silver nickel oxide (Ag<sub>2</sub>NiO<sub>2</sub>) (#12) by r2SCAN+rVV10 (remark: the magnetic order is undecided) → net magnetic moment μ 0.00 μB per atom
potassium indium telluride (K<sub>3</sub>In<sub>2</sub>Te<sub>4</sub>) (#58) by r2SCANh → net magnetic moment μ 0.00 μB per atom
Cu₂TmSi₂ (I4/mmm, #139) by r²SCAN (remark: 4f moments left out) → net magnetic moment μ 0.00 μB per atom
magnesium mercury sulfide (Mg<sub>4</sub>HgS<sub>5</sub>) (#160) by r²SCAN → net magnetic moment μ 0.00 μB per atom
Al15Sn8WO32 (P1) by r²SCAN → net magnetic moment μ 0.05 μB per atom
thallium hafnium selenide (Tl<sub>2</sub>HfSe<sub>3</sub>) (#11) by r2SCAN+rVV10 → net magnetic moment μ 0.00 μB per atom
potassium lithium telluride (KLiTe) (#129) by r2SCAN+rVV10 → net magnetic moment μ 0.00 μB per atom
nickel germanide (NiGe<sub>2</sub>) (#64) by r²SCAN → net magnetic moment μ 0.00 μB per atom
lead magnesium zirconium oxide (Pb<sub>15</sub>MgZr<sub>16</sub>O<sub>48</sub>) (#44) by HSE06 → net magnetic moment μ 0.00 μB per atom
double perovskite LuNbO<sub>6</sub>Sr<sub>2</sub> by HSE06 → net magnetic moment μ 0.00 μB per atom
magnesium mercury tungsten selenide (Mg<sub>3</sub>Hg<sub>12</sub>WSe<sub>16</sub>) (#217) by r2SCAN+rVV10 (remark: the magnetic order is undecided) → net magnetic moment μ 0.05 μB per atom
ZrFe3Ge2 (Pnma) by r²SCAN (remark: the magnetic order is undecided) → net magnetic moment μ 0.00 μB per atom
Ge2As2Se5 (P-3m1) by r²SCAN → net magnetic moment μ 0.00 μB per atom
In3AlN4 (Cm) by r²SCAN → net magnetic moment μ 0.00 μB per atom
magnesium palladium antimonide (MgPd<sub>5</sub>Sb) (#123) by r²SCAN → net magnetic moment μ 0.00 μB per atom
intermetallic UAu<sub>2</sub> (#191) by r²SCAN → net magnetic moment μ 0.00 μB per atom
zirconium molybdenum germanide (ZrMoGe) (#62) by r²SCAN → net magnetic moment μ 0.00 μB per atom
As<sub>16</sub>BiMg<sub>16</sub>P<sub>15</sub>Sn<sub>16</sub> (#5) by HSEsol → net magnetic moment μ 0.00 μB per atom
CeTe₂I₂ (C2/m, #12) by r2SCAN+rVV10 (remark: the magnetic order is undecided) → net magnetic moment μ 0.00 μB per atom
Co<sub>8</sub>Nb<sub>8</sub>O<sub>48</sub>SnSr<sub>15</sub> (#5) by r2SCAN+U → net magnetic moment μ 0.00 μB per atom
strontium copper germanide (SrCuGe<sub>3</sub>) (#107) by r2SCAN+rVV10 → net magnetic moment μ 0.00 μB per atom
silver zinc gallium sulfide (AgZnGaS<sub>3</sub>) (#122) by HSE06+D3 → net magnetic moment μ 0.00 μB per atom
Sc4GeSe3 (I4/mmm) by r²SCAN → net magnetic moment μ 0.00 μB per atom
intermetallic Mo<sub>3</sub>Rh<sub>4</sub> (#11) by r²SCAN → net magnetic moment μ 0.00 μB per atom